Computed values

When Ca6S2Se3Te in C2/m, No. 12 is calculated with DFT (PBEsol), the longitudinal sound speed in the polycrystalline material is 5.169 km/s, the aggregate shear-wave velocity VS is 3.068 km/s and the θD from elastic constants is 344.8 K.

When Ba2MgSeO6 in Fm-3m is calculated with PET-OMAD-S (machine-learned potential), the longitudinal sound speed in the polycrystalline material is 6.082 km/s, the aggregate shear-wave velocity VS is 3.547 km/s and the θD from elastic constants is 504.6 K.

When Rh3Si in P4/mmm, No. 123 is calculated with DFT (PBEsol), the longitudinal sound speed in the polycrystalline material is 6.104 km/s, the aggregate shear-wave velocity VS is 3.176 km/s and the θD from elastic constants is 448.6 K.

We ran DFT (PBEsol) on CoNi2Pd in R3m, No. 160 and found that its longitudinal sound speed in the polycrystalline material is 5.803 km/s, its aggregate shear-wave velocity VS is 2.990 km/s and its θD from elastic constants is 439.8 K.

We ran DFT (LDA) on antifluorite Na2Se in Fm-3m and found that its longitudinal sound speed in the polycrystalline material is 4.252 km/s, its aggregate shear-wave velocity VS is 2.427 km/s and its θD from elastic constants is 276.4 K.

When CsH4KRb2 in Cmmm, No. 65 is calculated with DFT (LDA), the longitudinal sound speed in the polycrystalline material is 3.032 km/s, the aggregate shear-wave velocity VS is 1.612 km/s and the θD from elastic constants is 187.6 K.

We ran SevenNet-l3i5 (machine-learned potential) on InSiZr6 in Pm-3, No. 200 and found that its longitudinal sound speed in the polycrystalline material is 4.804 km/s, its aggregate shear-wave velocity VS is 2.353 km/s and its θD from elastic constants is 285.0 K.

When EuGe4Ir4Sr in Cmmm, No. 65 is calculated with hybrid DFT (HSE06), the longitudinal sound speed in the polycrystalline material is 4.355 km/s, the aggregate shear-wave velocity VS is 2.638 km/s and the θD from elastic constants is 327.0 K.

We ran DFT (PBEsol) on Zr3Ru6SnGe2 in Immm and found that its longitudinal sound speed in the polycrystalline material is 5.944 km/s, its aggregate shear-wave velocity VS is 3.199 km/s and its θD from elastic constants is 426.9 K.

We ran DFT (PBEsol) on Sr4SeTeS2 in Cmmm and found that its longitudinal sound speed in the polycrystalline material is 4.412 km/s, its aggregate shear-wave velocity VS is 2.590 km/s and its θD from elastic constants is 275.4 K.

We ran hybrid DFT (HSE06) on CoRu5Ta2 in I4/mmm, No. 139 and found that its longitudinal sound speed in the polycrystalline material is 5.972 km/s, its aggregate shear-wave velocity VS is 3.188 km/s and its θD from elastic constants is 440.8 K.

When Ba3Hf2P6Ti in C2/m, No. 12 is calculated with DFT (PBEsol), the longitudinal sound speed in the polycrystalline material is 4.713 km/s, the aggregate shear-wave velocity VS is 2.667 km/s and the θD from elastic constants is 310.7 K.

We ran DFT (PBEsol) on BHfNi2Rh3Ti2 in Amm2, No. 38 and found that its longitudinal sound speed in the polycrystalline material is 6.024 km/s, its aggregate shear-wave velocity VS is 3.256 km/s and its θD from elastic constants is 460.6 K.

When AuNb6Rh in Pm-3, No. 200 is calculated with SevenNet-l3i5 (machine-learned potential), the longitudinal sound speed in the polycrystalline material is 5.075 km/s, the aggregate shear-wave velocity VS is 2.107 km/s and the θD from elastic constants is 272.2 K.

We ran MACE-MPA-0 (machine-learned potential) on Mg6O8Zr in Fm-3m, No. 225 and found that its longitudinal sound speed in the polycrystalline material is 8.033 km/s, its aggregate shear-wave velocity VS is 4.793 km/s and its θD from elastic constants is 712.4 K.

We ran DFT (r2SCAN) on BCSc6Sn2 in Fm-3m, No. 225 and found that its longitudinal sound speed in the polycrystalline material is 6.740 km/s, its aggregate shear-wave velocity VS is 4.241 km/s and its θD from elastic constants is 517.8 K.